Formula; Symmetry; System; Method; Remark; Result
Hf2TiN; Immm, no. 71; -; HSE06; -; "density of states within about 0.2 eV of the Fermi level 0.342 states/eV per atom; mean Fermi velocity 4.954 10⁵ m/s"
LaTa2Fe3; P4/mmm, no. 123; -; r2SCAN; -; "lattice constant a 3.056 Å; lattice constant c 10.31 Å; density 11.53 g/cm³"
PdPtOCl2; C2/c, no. 15; -; r2SCAN; -; calculated band gap 1.0 eV
Ca2ZrSnN4; P2/m, no. 10; indium substitutional on calcium (site 2 of 2), 1/8 substitution; PBEsol; -; "calculated widest gap near the Fermi level 1.143 eV; calculated gap between filled and empty levels 0.000 eV"
Ru2Rh2Co3; R3m, no. 160; (11-20) facet, 6.5 Å thick layer; PBEsol; -; magnetic moment 0.9 μB per atom
ordered CdS0.8Se0.2; I-4, no. 82; neutral vacant sulfur site, 30-atom simulation cell, with respect to the elemental phases; MACE-MPA-0 (machine-learned potential); -; formation energy 2.6 eV
Hf3AuCu2Zn3; P31m, no. 157; neutral vacant zinc site, simulation box of 27 atoms; r2SCAN; -; "mean outward shift of the defect site's first shell of neighbours -0.047 Å; largest shift of a host atom 0.231 Å"
TaPdCu4; F-43m; neutral Pd-on-Ta antisite, 24-atom cell, from the pure elements; MACE-MPA-0 (machine-learned potential); -; formation energy 0.4 eV
L12 Pt3Ag; Pm-3m, no. 221; arsenic substitutional on silver, 1/8 substitution; r²SCAN+SOC; -; substitution energy 0.0 eV
BaSrPd2Ga2; P-3m1; neutral Ga vacancy, 24-atom cell; r²SCAN+SOC; -; density of states within about 0.4 eV of the Fermi level 0.637 states/eV per atom
AgH3NBr; P21/m, no. 11; carbon substitutional on nitrogen, 1/12 substitution; r2SCAN; -; substitution energy 2.6 eV
ordered Si0.5Ge0.5; Cm, no. 8; (010) facet, 7.9 Å thick hydrogen-passivated film; rev-vdW-DF2; -; electron affinity 3.6 eV
MgZrRh; Pnma, no. 62; (001) facet, 16.3 Å thick layer; PBEsol; -; calculated band gap 0.0 eV
Sc4BiSe3; Pmmm, no. 47; neutral bismuth-on-selenium antisite defect (site 1 of 2), simulation box of 32 atoms; BEEF-vdW; -; density of states within about 0.4 eV of the Fermi level 0.598 states/eV per atom
NiBiTe; P3m1, no. 156; (11-20) facet, 16.0 Å thick layer; HSE06; -; work function 4.7 eV
Lu2Ir2O7 pyrochlore; -; nitrogen substitutional on oxygen (next to 4 Lu), 1/28 substitution; r2SCAN; -; "lattice constant a 10.07 Å; mean distance from the doped site to its 4 nearest neighbours 2.139 Å; change in volume per atom 0.337 %"
La2AuIn8; P4/mmm, no. 123; palladium substitutional on gold, 1/4 substitution; PBEsol; -; substitution energy -0.8 eV
TiCu2; Fd-3m; -; PBEsol+SOC; -; "density of states within about 0.4 eV of the Fermi level 1.139 states/eV per atom; largest spin moment on one atom 1.161 μB; largest orbital moment on one atom, in size 0.014 μB"
CaY2As2; P4/mbm; (100) surface, 7.8 Å film; optB88-vdW; -; density of states within about 0.2 eV of the Fermi level 0.495 states/eV per atom
HgSbTeI; Cm, no. 8; (010) facet, 6.4 Å thick layer; HSE06; -; calculated smallest direct gap 1.560 eV
YMn6Ge6; P6/mmm, no. 191; arsenic substitutional on germanium (site 2 of 3), 16.7% As doping; r2SCAN; -; "density of states within about 0.4 eV of the Fermi level 0.468 states/eV per atom; spin polarisation near the Fermi level -6.50 %; net spin moment of the cell 14.13 μB; largest spin moment on one atom 2.634 μB"
La4N2SSe2; C2/m, no. 12; -; GAM; doubtful: it includes the strain energy of another functional's geometry; formation energy -1.5 eV per atom
La3Pt2NiIn3; P31m; neutral In interstitial, 27-atom cell, from the pure elements; r2SCAN; -; formation energy 2.6 eV
ScZrSe3; P-6c2, no. 188; -; SCAN; doubtful: it includes the strain energy of another functional's geometry; formation energy -1.7 eV per atom